Simulation summary

Compound & Symmetry & Case & Method & Result \\
\hline
Ga$_{3}$PAsSb & P3m1, trigonal & - & PET-OMat-S (machine-learned potential) & formation energy -0.24 eV per atom \\
ordered In$_{0.75}$Ga$_{0.25}$Se & I422, tetragonal & P = 0.5 GPa & r2SCAN & theoretical band gap 0.23 eV \\